Calculated properties

B3LYP-D4/C-PCM gives the third transition state in the aqueous cleavage of the Si-Si bond of Si(OH)3-SiH2SiH3 (a cluster model of silicon) by F⁻ (3 further explicit waters, etchant at 1 mol/L, associative path; at this point: H transfer) an internuclear distance of the scissile Si–Si bond to the leaving group of 4.089 Å and an abs(ν_imag) of 957 cm^-1.
B3LYP-D4/C-PCM predicts that the second intermediate in the aqueous cleavage of the Si-Si bond of Si(OH)F-Si on an edge of a ten-atom cage cut from silicon and capped with H, as on a (100) face (a cluster model of silicon) by water (helped by NH3) (3 further explicit waters, etchant at 1 mol/L, associative path; at this point: with the bond broken and a new group on the center) has an internuclear distance of the scissile Si–Si bond to the leaving group of 4.119 Å.
B3LYP-D4/C-PCM predicts that the first intermediate in the aqueous oxidation of the Si-Si bond of SiF3-SiH3 (a cluster model of silicon) by H2O2 with F⁻ (3 further explicit waters, etchant at 1 mol/L, its parts already together, multistep oxidation; at this point: adduct) has an internuclear distance of the scissile Si–Si bond to the leaving group of 2.345 Å.
B3LYP-D4/C-PCM gives the first transition state in the aqueous cleavage of the Si-Si bond of SiH2F-SiH3 (a cluster model of silicon) by HF with H3O⁺ (3 further explicit waters, etchant at 1 mol/L, its parts already together, associative path; at this point: Si-F forms and H transfer) an internuclear distance of the scissile Si–Si bond to the leaving group of 2.345 Å, an abs(ν_imag) of 167 cm^-1, a length of the forming Si–F bond of 2.152 Å and a ∠(forming bond, bond to LG) of 82 °.